Simulation summary

amorphous 90.7SiO₂–9.3Al₂O₃ (mol%) | r2SCAN+rVV10 (remark: a learned potential made the glass; this method failed its lab check; its conductivities tend to be low) | κ_AF at 300 K: 0.910 W/mK | thermal diffusivity α at 300 K: 0.533 mm²/s
a-Si₇₄H₂₀N₆ (ρ = 2.265 g/cm³) | r2SCAN+rVV10 (remark: a learned potential made the glass; this method failed its lab check; its conductivities tend to be low) | κ_AF at 300 K: 0.627 W/mK | thermal diffusivity α at 300 K: 0.351 mm²/s
a-In₅₀Sb₁₆.₆₇Te₃₃.₃₃ | r2SCAN+rVV10 (remark: a learned potential made the glass; this method failed its lab check; its conductivities tend to be low) | κ_AF at 300 K: 0.183 W/mK | thermal diffusivity α at 300 K: 0.145 mm²/s
amorphous 74.3SiO₂–8.6P₂O₅–11.4CaO–5.7Y₂O₃ (mol%) | r2SCAN+rVV10 (remark: a learned potential made the glass; this method failed its lab check; its conductivities tend to be low) | κ_AF at 300 K: 0.750 W/mK | thermal diffusivity α at 300 K: 0.418 mm²/s
amorphous 78.9SiO₂–14.3La₂O₃–6.9ZrO₂ (mol%) | r2SCAN+rVV10 (remark: a learned potential made the glass; this method failed its lab check; its conductivities tend to be low) | κ_AF at 300 K: 0.678 W/mK | thermal diffusivity α at 300 K: 0.358 mm²/s
a-Hf₀.₇₂Si₀.₁₉Zr₀.₀₉O₀.₈N₀.₈ | r2SCAN+rVV10 (remark: a learned potential made the glass; this method failed its lab check; its conductivities tend to be low) | κ_AF at 300 K: 0.757 W/mK | thermal diffusivity α at 300 K: 0.317 mm²/s
amorphous 50Al₂O₃–50Sc₂O₃ (mol%) | r2SCAN+rVV10 (remark: a learned potential made the glass; this method failed its lab check; its conductivities tend to be low) | κ_AF at 300 K: 1.34 W/mK | thermal diffusivity α at 300 K: 0.533 mm²/s
amorphous 74.4SiO₂–11.1P₂O₅–14.4ZrO₂ (mol%) | r2SCAN+rVV10 (remark: a learned potential made the glass; this method failed its lab check; its conductivities tend to be low) | κ_AF at 300 K: 0.781 W/mK | thermal diffusivity α at 300 K: 0.441 mm²/s
amorphous 79ZrO₂-21SiO₂ (mol%) | r2SCAN+rVV10 (remark: a learned potential made the glass; this method failed its lab check; its conductivities tend to be low) | κ_AF at 300 K: 0.947 W/mK | thermal diffusivity α at 300 K: 0.394 mm²/s
amorphous 63.4HfO₂–27.3SiO₂–9.3Nb₂O₅ (mol%) | r2SCAN+rVV10 (remark: a learned potential made the glass; this method failed its lab check; its conductivities tend to be low) | κ_AF at 300 K: 0.688 W/mK | thermal diffusivity α at 300 K: 0.307 mm²/s
amorphous 57.1SiO₂–25.7Al₂O₃–17.1La₂O₃ (mol%) | r2SCAN+rVV10 (remark: a learned potential made the glass; this method failed its lab check; its conductivities tend to be low) | κ_AF at 300 K: 0.781 W/mK | thermal diffusivity α at 300 K: 0.379 mm²/s
a-Sb₁₆Te₆₄Se₂₀ | r2SCAN+rVV10 (remark: a learned potential made the glass; this method failed its lab check; its conductivities tend to be low) | κ_AF at 300 K: 0.151 W/mK | thermal diffusivity α at 300 K: 0.129 mm²/s
a-Li₂₀Nb₂₀O₆₀ | r2SCAN+rVV10 (remark: a learned potential made the glass; this method failed its lab check; its conductivities tend to be low) | κ_AF at 300 K: 0.814 W/mK | thermal diffusivity α at 300 K: 0.336 mm²/s
a-Sb₄₀Ge₂₄Se₃₆ | r2SCAN+rVV10 (remark: a learned potential made the glass; this method failed its lab check; its conductivities tend to be low) | κ_AF at 300 K: 0.156 W/mK | thermal diffusivity α at 300 K: 0.116 mm²/s
an amorphous solid of 63.4% SiO2, 36.6% SrO by moles | r2SCAN+rVV10 (remark: a learned potential made the glass; this method failed its lab check; its conductivities tend to be low) | κ_AF at 300 K: 0.612 W/mK | thermal diffusivity α at 300 K: 0.327 mm²/s
amorphous Zn42Sn31Ga22In5 oxide | r2SCAN+rVV10 (remark: a learned potential made the glass; this method failed its lab check; its conductivities tend to be low) | κ_AF at 300 K: 0.828 W/mK | thermal diffusivity α at 300 K: 0.315 mm²/s